We ran DFT-PBEsol on Ni4In2SnSb (nickel indium tin antimonide) (Pm) and found that its average DOS within approximately ±0.2 eV of the Fermi level is 0.457 states/eV per atom.

When Zr2TiPd2Si3 (zirconium titanium palladium silicide) (Cmc2_1) (lattice fixed to that of Zr2TiCo2Si3) is calculated with vdW-DF-C09, the average DOS within approximately ±0.4 eV of the Fermi level is 0.460 states/eV per atom.

We ran DFT-r2SCAN on the Y-Li-In compound Y5LiIn4 (P4/mmm) (at p = 1 GPa) and found that its unit-cell parameter a is 3.618 Å, its lattice constant c is 19.68 Å, its calculated density is 5.869 g/cm^3, its avg. NN distance rNN is 3.213 Å, its smallest first-neighbour distance of indium is 3.191 Å and its longest In bond length in the first coordination shell is 4.045 Å.

We ran DFT-PBEsol on the In-Cd compound In4Cd3 (R-3m) (at p = 1.5 GPa) and found that its mean atomic volume is 23.3 Å³ per atom.

When the Cu-Al compound Cu2Al9 (P2_1/c) is calculated with SevenNet-0 (machine-learned potential), the mean atomic volume is 16.0 Å³ per atom.

We ran DFT-r2SCAN on MgSc2GeO6 (R3) and found that its mean atomic volume is 10.6 Å³ per atom.

We ran DFT-HSE06 on Ag2MgSiO4 (I-4) and found that its unit-cell parameter a is 4.971 Å, its lattice constant c is 8.463 Å, its calculated density is 5.274 g/cm^3, its avg. NN distance rNN is 1.866 Å, its smallest first-neighbour distance of magnesium is 1.947 Å and its longest Mg bond length in the first coordination shell is 1.947 Å.

We ran DFT-PBEsol on the Ta-Cr-Mo compound Ta6CrMo5 (Immm) and found that its compression modulus is 244 GPa.